Relaxed structures from a DFT study of interstitial H at the P core of the Lomer edge dislocation in GaP (F-43m)

They can include metastable forms and reference structures, such as a clean host or a free molecule. Learned potentials proposed many of the starting structures, and made any amorphous part.

The defect in the dipole's cell (Ga280HP280, charge -1), relaxed in r2SCAN:
561
Lattice="19.1433 -19.3605 -1.9294 19.1434 19.3605 1.9258 0 0 15.4207" pbc="T T T"
P 29.351 -4.56 -0.157
Ga 19.178 -17.303 0.001
P 17.377 -15.864 0.004
P 21.191 -15.921 -0.001
Ga 19.659 -11.774 0
Ga 23.497 -11.805 -0.002
Ga 15.908 -11.678 0.002
Ga 12.145 -11.518 0.002
P 25.492 -10.457 -0.004
P 21.594 -10.391 -0.001
P 10.207 -10.263 0.002
P 14.076 -10.269 0.001
P 17.819 -10.343 0.001
Ga 8.296 -6.421 0.002
Ga 12.118 -6.421 0.001
Ga 15.869 -6.317 0.001
Ga 19.59 -6.227 0
Ga 23.452 -6.213 0.001
Ga 27.436 -6.069 -0.023
Ga 31.266 -6.07 -0.023
P 10.207 -5.166 0.001
P 6.461 -5.03 0.001
P 13.953 -5.03 0.001
P 17.652 -4.846 0
P 21.462 -4.833 -0.001
P 25.347 -4.78 -0.001
P 33.354 -4.781 -0.001
Ga 8.997 -1.194 0
Ga 11.417 -1.194 0
Ga 5.331 -0.793 0.001
Ga 15.082 -0.793 0
Ga 1.481 -0.716 0.002
Ga 18.933 -0.716 0.001
Ga 22.811 -0.671 0.001
Ga 35.89 -0.671 0
Ga 26.722 -0.572 0.013
Ga 31.98 -0.572 0.013
Ga 29.351 -3.268 1.845
P 18.793 -18.65 1.928
Ga 21.401 -14.554 1.927
Ga 17.589 -14.509 1.932
P 23.409 -13.203 1.925
P 19.547 -13.141 1.929
P 15.835 -13.003 1.93
Ga 10.207 -8.973 1.929
Ga 14.067 -8.976 1.929
Ga 17.822 -9.003 1.929
Ga 21.6 -9.002 1.927
Ga 25.495 -9.014 1.917
Ga 29.351 -9.018 1.917
P 8.273 -7.712 1.929
P 12.14 -7.711 1.929
P 15.945 -7.633 1.929
P 19.687 -7.597 1.928
P 23.528 -7.618 1.927
P 27.421 -7.548 1.901
Ga 10.207 -3.886 1.928
Ga 6.578 -3.721 1.929
Ga 13.836 -3.721 1.928
Ga 17.461 -3.488 1.927
Ga 21.281 -3.456 1.925
Ga 25.22 -3.376 1.919
Ga 33.481 -3.376 1.919
P 8.451 -2.433 1.928
P 11.962 -2.433 1.928
P 4.921 -2.132 1.928
P 15.492 -2.132 1.927
P 19.278 -2.068 1.927
P 23.135 -2.035 1.926
P 35.566 -2.035 1.925
P 27.142 -1.932 1.923
P 31.559 -1.932 1.923
Ga 7.863 1.831 1.927
Ga 12.551 1.831 1.927
Ga 3.892 2.012 1.929
Ga 16.522 2.012 1.927
Ga 20.38 2.058 1.929
Ga 24.158 2.122 1.936
Ga 34.544 2.123 1.934
Ga 27.702 2.558 1.921
Ga 31 2.558 1.921
P 10.207 2.985 1.926
P 5.995 3.33 1.927
P 14.419 3.329 1.927
P 18.366 3.44 1.928
P 22.181 3.495 1.932
P 25.758 3.76 1.929
P 32.943 3.76 1.929
P 29.351 4.108 1.928
Ga 8.272 7.42 1.925
Ga 12.143 7.42 1.925
Ga 16.061 7.555 1.927
Ga 19.899 7.586 1.928
Ga 23.65 7.682 1.928
Ga 27.413 7.843 1.928
P 10.207 8.886 1.923
P 14.065 8.903 1.925
P 17.964 8.968 1.927
P 21.739 9.017 1.928
P 25.482 9.091 1.928
Ga 23.689 13.044 1.928
Ga 16.106 13.147 1.93
Ga 19.968 13.133 1.928
P 18.095 14.528 1.927
P 21.905 14.514 1.927
P 25.495 -10.454 3.846
Ga 27.386 -6.127 3.837
Ga 31.316 -6.127 3.837
P 29.351 -4.653 3.821
Ga 14.063 10.346 3.846
P 12.137 11.813 3.83
Ga 19.172 -17.305 3.855
P 17.368 -15.871 3.856
P 21.187 -15.923 3.854
Ga 19.659 -11.774 3.856
Ga 23.498 -11.804 3.851
Ga 15.907 -11.679 3.857
Ga 12.145 -11.518 3.858
P 21.594 -10.392 3.854
P 10.207 -10.263 3.858
P 14.075 -10.269 3.857
P 17.819 -10.344 3.856
Ga 8.295 -6.421 3.857
Ga 12.118 -6.421 3.856
Ga 15.87 -6.316 3.856
Ga 19.592 -6.226 3.855
Ga 23.453 -6.21 3.852
P 10.207 -5.166 3.856
P 6.46 -5.03 3.856
P 13.954 -5.03 3.856
P 17.655 -4.846 3.855
P 21.466 -4.831 3.854
P 25.354 -4.774 3.85
P 33.347 -4.774 3.85
Ga 8.996 -1.194 3.855
Ga 11.417 -1.194 3.856
Ga 5.327 -0.794 3.856
Ga 15.086 -0.794 3.855
Ga 1.472 -0.718 3.857
Ga 18.942 -0.718 3.855
Ga 22.828 -0.675 3.854
Ga 35.873 -0.674 3.853
Ga 26.78 -0.591 3.852
Ga 31.922 -0.591 3.851
P 7.428 0.512 3.854
P 12.985 0.512 3.854
P 3.523 0.664 3.856
P 16.89 0.664 3.854
P 20.765 0.71 3.855
P 24.651 0.783 3.857
P 34.051 0.783 3.855
P 28.23 1.282 3.855
P 30.472 1.282 3.855
Ga 10.207 4.453 3.853
Ga 6.155 4.714 3.854
Ga 14.259 4.714 3.854
Ga 18.157 4.806 3.855
Ga 21.969 4.851 3.859
Ga 25.661 5.081 3.856
Ga 33.041 5.081 3.856
Ga 29.351 5.352 3.856
P 8.249 5.971 3.852
P 12.165 5.97 3.852
P 16.148 6.157 3.854
P 20.011 6.219 3.857
P 23.723 6.357 3.856
P 27.419 6.562 3.857
P 31.282 6.562 3.856
Ga 17.958 10.358 3.856
Ga 21.735 10.357 3.856
Ga 25.491 10.384 3.856
P 16.03 11.742 3.856
P 23.613 11.728 3.855
P 19.87 11.763 3.856
Ga 18.277 15.904 3.853
Ga 22.096 15.873 3.855
P 20.279 17.293 3.854
P 18.792 -18.65 5.783
Ga 21.401 -14.555 5.78
Ga 17.588 -14.511 5.782
P 23.409 -13.204 5.777
P 19.546 -13.142 5.782
P 15.835 -13.004 5.784
Ga 10.207 -8.972 5.785
Ga 14.067 -8.975 5.784
Ga 17.823 -9.003 5.783
Ga 21.6 -9.001 5.781
Ga 25.488 -9.024 5.775
Ga 29.351 -9.032 5.773
P 8.273 -7.711 5.784
P 12.14 -7.711 5.784
P 15.945 -7.632 5.784
P 19.688 -7.596 5.782
P 23.53 -7.616 5.78
P 27.417 -7.563 5.771
Ga 10.207 -3.886 5.783
Ga 6.577 -3.721 5.784
Ga 13.837 -3.721 5.783
Ga 17.463 -3.488 5.782
Ga 21.285 -3.457 5.782
Ga 25.225 -3.38 5.781
Ga 33.477 -3.38 5.781
Ga 29.351 -3.243 5.763
P 8.451 -2.433 5.783
P 11.962 -2.433 5.783
P 4.92 -2.132 5.784
P 15.494 -2.132 5.782
P 19.281 -2.069 5.783
P 23.141 -2.037 5.783
P 35.559 -2.037 5.782
P 27.15 -1.935 5.783
P 31.551 -1.935 5.783
Ga 7.861 1.83 5.782
Ga 12.553 1.83 5.781
Ga 3.889 2.01 5.783
Ga 16.525 2.01 5.782
Ga 20.385 2.055 5.783
Ga 24.171 2.11 5.786
Ga 34.53 2.111 5.784
Ga 27.701 2.558 5.786
Ga 31.001 2.559 5.786
P 10.207 2.983 5.78
P 5.993 3.328 5.781
P 14.421 3.328 5.781
P 18.37 3.437 5.782
P 22.19 3.488 5.784
P 25.759 3.76 5.784
P 32.943 3.761 5.784
P 29.351 4.107 5.785
Ga 8.271 7.42 5.778
Ga 12.143 7.42 5.778
Ga 16.059 7.556 5.779
Ga 19.899 7.586 5.784
Ga 23.651 7.682 5.784
Ga 27.413 7.843 5.785
P 10.207 8.886 5.773
P 14.063 8.907 5.775
P 17.964 8.968 5.783
P 21.739 9.017 5.783
P 25.482 9.091 5.784
Ga 23.687 13.045 5.783
Ga 16.105 13.15 5.781
Ga 19.965 13.134 5.783
P 18.091 14.529 5.782
P 21.902 14.515 5.782
Ga 19.177 -17.303 7.709
P 17.374 -15.868 7.709
P 21.191 -15.921 7.708
Ga 19.659 -11.775 7.709
Ga 23.495 -11.808 7.705
Ga 15.907 -11.679 7.712
Ga 12.145 -11.518 7.713
P 25.49 -10.462 7.701
P 21.593 -10.392 7.708
P 10.207 -10.264 7.712
P 14.076 -10.269 7.711
P 17.819 -10.344 7.71
Ga 8.295 -6.421 7.712
Ga 12.118 -6.42 7.711
Ga 15.87 -6.316 7.711
Ga 19.592 -6.226 7.71
Ga 23.452 -6.212 7.709
Ga 27.387 -6.126 7.701
Ga 31.314 -6.126 7.701
P 10.207 -5.166 7.711
P 6.46 -5.03 7.711
P 13.954 -5.03 7.711
P 17.655 -4.845 7.71
P 21.466 -4.832 7.71
P 25.353 -4.777 7.71
P 33.348 -4.777 7.71
P 29.351 -4.653 7.697
Ga 8.996 -1.193 7.71
Ga 11.417 -1.194 7.71
Ga 5.327 -0.794 7.711
Ga 15.087 -0.794 7.71
Ga 1.472 -0.718 7.712
Ga 18.942 -0.718 7.71
Ga 22.829 -0.676 7.712
Ga 35.872 -0.676 7.711
Ga 26.779 -0.594 7.721
Ga 31.922 -0.594 7.721
P 7.428 0.512 7.71
P 12.986 0.512 7.709
P 3.523 0.664 7.711
P 16.89 0.664 7.709
P 20.765 0.71 7.711
P 24.652 0.781 7.714
P 34.05 0.782 7.713
P 28.23 1.279 7.716
P 30.472 1.28 7.715
Ga 10.207 4.452 7.707
Ga 6.155 4.714 7.708
Ga 14.259 4.713 7.707
Ga 18.157 4.806 7.708
Ga 21.971 4.849 7.71
Ga 25.661 5.08 7.713
Ga 33.041 5.08 7.713
Ga 29.351 5.35 7.715
P 8.249 5.97 7.705
P 12.165 5.969 7.705
P 16.149 6.156 7.706
P 20.012 6.218 7.71
P 23.723 6.357 7.711
P 27.419 6.56 7.712
P 31.282 6.561 7.711
Ga 14.069 10.336 7.704
Ga 17.957 10.359 7.71
Ga 21.735 10.358 7.71
Ga 25.491 10.385 7.711
P 16.028 11.744 7.709
P 23.612 11.729 7.71
P 12.14 11.797 7.7
P 19.869 11.764 7.71
Ga 18.273 15.904 7.711
Ga 22.094 15.873 7.71
P 20.276 17.292 7.71
P 18.802 -18.647 9.637
Ga 21.402 -14.554 9.636
Ga 17.589 -14.51 9.638
P 23.409 -13.203 9.635
P 19.547 -13.141 9.637
P 15.835 -13.003 9.639
Ga 10.207 -8.973 9.639
Ga 14.067 -8.976 9.639
Ga 17.822 -9.004 9.638
Ga 21.599 -9.001 9.636
Ga 25.485 -9.031 9.628
P 8.273 -7.712 9.639
P 12.14 -7.712 9.639
P 15.945 -7.633 9.638
P 19.687 -7.597 9.637
P 23.528 -7.618 9.636
P 27.409 -7.576 9.623
Ga 10.207 -3.886 9.638
Ga 6.578 -3.721 9.639
Ga 13.836 -3.721 9.638
Ga 17.461 -3.487 9.638
Ga 21.281 -3.456 9.639
Ga 25.221 -3.379 9.642
Ga 33.48 -3.379 9.642
P 8.451 -2.433 9.638
P 11.962 -2.433 9.638
P 4.921 -2.132 9.639
P 15.492 -2.132 9.638
P 19.278 -2.068 9.638
P 23.136 -2.037 9.64
P 35.565 -2.037 9.639
P 27.139 -1.937 9.649
P 31.562 -1.938 9.649
Ga 7.862 1.831 9.637
Ga 12.551 1.831 9.636
Ga 3.892 2.012 9.638
Ga 16.523 2.011 9.636
Ga 20.381 2.057 9.637
Ga 24.162 2.116 9.641
Ga 34.539 2.117 9.64
P 10.207 2.985 9.635
P 5.994 3.329 9.636
P 14.42 3.329 9.636
P 18.367 3.439 9.636
P 22.184 3.492 9.637
P 25.758 3.758 9.64
P 32.943 3.758 9.639
P 29.351 4.104 9.642
Ga 8.27 7.416 9.633
Ga 12.144 7.415 9.633
Ga 16.063 7.552 9.634
Ga 19.899 7.585 9.637
Ga 23.65 7.681 9.638
Ga 27.413 7.843 9.639
P 10.207 8.88 9.631
P 14.067 8.898 9.63
P 17.964 8.968 9.637
P 21.739 9.017 9.637
P 25.482 9.091 9.638
Ga 23.687 13.045 9.638
Ga 16.106 13.148 9.638
Ga 19.965 13.134 9.638
P 18.091 14.529 9.639
P 21.902 14.515 9.638
Ga 29.35 -3.233 9.668
Ga 27.701 2.554 9.651
Ga 31.001 2.554 9.651
P 29.35 -4.734 11.527
Ga 19.179 -17.302 11.565
P 17.376 -15.866 11.566
P 21.193 -15.92 11.564
Ga 19.659 -11.774 11.565
Ga 23.497 -11.805 11.563
Ga 15.908 -11.679 11.567
Ga 12.145 -11.518 11.567
P 25.492 -10.457 11.562
P 21.594 -10.391 11.564
P 10.207 -10.264 11.567
P 14.076 -10.269 11.567
P 17.819 -10.344 11.566
Ga 8.296 -6.421 11.567
Ga 12.118 -6.421 11.566
Ga 15.869 -6.317 11.566
Ga 19.59 -6.227 11.564
Ga 23.453 -6.21 11.564
Ga 27.383 -6.147 11.556
Ga 31.318 -6.147 11.556
P 10.207 -5.166 11.566
P 6.461 -5.03 11.566
P 13.953 -5.03 11.566
P 17.652 -4.846 11.565
P 21.462 -4.833 11.566
P 25.35 -4.775 11.572
P 33.352 -4.776 11.572
Ga 8.997 -1.194 11.565
Ga 11.417 -1.194 11.566
Ga 5.331 -0.793 11.566
Ga 15.082 -0.793 11.565
Ga 1.48 -0.716 11.566
Ga 18.934 -0.716 11.565
Ga 22.816 -0.669 11.565
Ga 35.885 -0.669 11.564
Ga 26.755 -0.594 11.591
Ga 31.946 -0.594 11.591
P 7.43 0.514 11.565
P 12.983 0.514 11.564
P 3.529 0.665 11.566
P 16.885 0.665 11.564
P 20.755 0.713 11.565
P 24.635 0.791 11.564
P 34.067 0.792 11.562
P 28.228 1.267 11.571
P 30.473 1.267 11.571
Ga 10.207 4.452 11.563
Ga 6.155 4.714 11.564
Ga 14.259 4.714 11.563
Ga 18.156 4.806 11.564
Ga 21.969 4.85 11.565
Ga 25.66 5.079 11.567
Ga 33.042 5.08 11.567
Ga 29.351 5.352 11.568
P 8.249 5.97 11.562
P 12.165 5.97 11.562
P 16.148 6.157 11.564
P 20.011 6.219 11.565
P 23.722 6.357 11.566
P 27.418 6.56 11.566
P 31.283 6.561 11.566
Ga 10.207 10.327 11.559
Ga 14.073 10.33 11.557
Ga 17.958 10.358 11.565
Ga 21.735 10.357 11.565
Ga 25.491 10.384 11.565
P 16.029 11.742 11.565
P 23.613 11.728 11.565
P 12.148 11.785 11.552
P 19.87 11.763 11.565
Ga 18.277 15.904 11.568
Ga 22.096 15.873 11.566
P 20.279 17.293 11.566
H 29.352 -1.779 11.858
Ga 29.351 -2.877 13.07
P 18.804 -18.646 13.494
Ga 21.402 -14.554 13.492
Ga 17.589 -14.509 13.494
P 23.41 -13.202 13.491
P 19.548 -13.141 13.493
P 15.836 -13.003 13.495
Ga 10.207 -8.973 13.495
Ga 14.067 -8.976 13.494
Ga 17.823 -9.003 13.494
Ga 21.6 -9 13.492
Ga 25.491 -9.021 13.492
Ga 29.351 -9.025 13.485
P 8.273 -7.712 13.495
P 12.14 -7.712 13.494
P 15.945 -7.632 13.494
P 19.687 -7.596 13.493
P 23.529 -7.616 13.491
P 27.415 -7.563 13.495
Ga 10.207 -3.886 13.494
Ga 6.581 -3.722 13.494
Ga 13.833 -3.722 13.493
Ga 17.451 -3.488 13.493
Ga 21.255 -3.456 13.493
Ga 25.16 -3.372 13.507
Ga 33.541 -3.373 13.506
P 8.453 -2.433 13.493
P 11.961 -2.433 13.493
P 4.928 -2.131 13.494
P 15.486 -2.131 13.493
P 19.262 -2.066 13.493
P 23.096 -2.033 13.493
P 35.605 -2.033 13.492
P 27.015 -1.913 13.528
P 31.687 -1.913 13.528
Ga 7.863 1.831 13.492
Ga 12.551 1.831 13.492
Ga 3.893 2.012 13.494
Ga 16.521 2.012 13.492
Ga 20.379 2.058 13.492
Ga 24.16 2.119 13.491
Ga 34.542 2.119 13.489
Ga 27.702 2.555 13.492
Ga 30.999 2.555 13.492
P 10.207 2.985 13.491
P 5.995 3.33 13.492
P 14.419 3.33 13.492
P 18.365 3.44 13.492
P 22.182 3.494 13.494
P 25.759 3.758 13.495
P 32.943 3.759 13.494
P 29.351 4.106 13.495
Ga 8.27 7.419 13.49
Ga 12.144 7.418 13.49
Ga 16.06 7.555 13.492
Ga 19.899 7.586 13.493
Ga 23.65 7.682 13.493
Ga 27.412 7.843 13.494
P 10.207 8.883 13.489
P 14.065 8.904 13.491
P 17.964 8.968 13.493
P 21.739 9.017 13.493
P 25.482 9.091 13.493
Ga 23.688 13.044 13.492
Ga 19.967 13.133 13.492
Ga 16.105 13.15 13.493
P 18.095 14.528 13.494
P 21.905 14.514 13.493
P 7.43 0.514 15.42
P 12.983 0.514 15.42
P 3.529 0.665 15.422
P 16.884 0.665 15.42
P 20.753 0.714 15.421
P 24.622 0.801 15.431
P 34.08 0.801 15.43
P 28.227 1.27 15.42
P 30.475 1.271 15.42
Ga 10.207 4.453 15.419
Ga 6.156 4.715 15.42
Ga 14.258 4.714 15.419
Ga 18.155 4.807 15.42
Ga 21.969 4.851 15.422
Ga 25.659 5.08 15.421
Ga 33.042 5.081 15.421
Ga 29.351 5.353 15.42
P 8.249 5.971 15.418
P 12.165 5.971 15.418
P 16.148 6.158 15.42
P 20.01 6.219 15.421
P 23.722 6.358 15.421
P 27.418 6.561 15.421
P 31.283 6.561 15.421
Ga 14.067 10.339 15.421
Ga 17.957 10.36 15.42
Ga 21.735 10.357 15.421
Ga 25.491 10.384 15.421
P 16.029 11.744 15.421
P 23.613 11.728 15.421
P 12.142 11.797 15.424
P 19.87 11.764 15.421
Ga 18.302 15.904 15.421
Ga 22.106 15.872 15.421
P 20.295 17.294 15.421
